{"compound": "Fe3NiAs4", "space_group": "Pm, No. 6", "method": "DFT-LDA", "remark": "doubtful", "density of states within about 0.2 eV of the Fermi level [states/eV per atom]": 0.457}